Simulation summary

Calculations on the (110) surface plane of tetragonal FeHf2In (P4/mmm) (film 6.4 angstroms in thickness) with r²SCAN yield a work function of 4.13 eV. With HSE, we obtain for the (11-20) surface plane of CCuNb2 MAX phase (film 4.7 angstroms in thickness) a work function of 3.56 eV. Calculations on the (010) surface plane of orthorhombic Cu2NiSc3 (Cmmm) (film 6.7 angstroms in thickness) with mBEEF yield a work function of 3.53 eV. Calculations on the (110) surface of Hf2RuRh (P4/mmm) (4.5 Å film) with HSE yield a work function of 4.03 eV. Calculations on the (110) surface plane of tetragonal AsBiCa2 (P4/mmm) (film 10.0 angstroms in thickness) with GGA-PBEsol yield a work function of 3.68 eV. With BEEF-vdW, we obtain for a (100) slab of AlNiRhY2 (~8 Å thick, indexed on the ordered crystal's axes, outermost Al replaced by Zn) a work function of 3.60 eV. With GGA-PBEsol, we obtain for the (110) surface plane of monoclinic AlLaZn (C2/m) (film 7.9 angstroms in thickness) a work function of 3.24 eV. With HSE03, we obtain for the (010) surface plane of monoclinic La6P5S (C2/m) (film 12.6 angstroms in thickness) a work function of 2.94 eV. With r²SCAN+D3(BJ), we obtain for the (101) surface of V4SiSb2 (I4/mcm) (10.5 Å film) a work function of 4.29 eV. Calculations on the (11-20) surface of ScZn2 (P6/mmm) (10.7 Å film) with HSE yield a work function of 4.22 eV. Calculations on the (10-10) surface plane of trigonal AuBa6Pt2 (P-31m) (film 13.7 angstroms in thickness) with r²SCAN yield a work function of 2.25 eV. Calculations on the (110) surface plane of tetragonal PdTa (P4/mmm) (film 7.9 angstroms in thickness) with HSE yield a work function of 4.22 eV.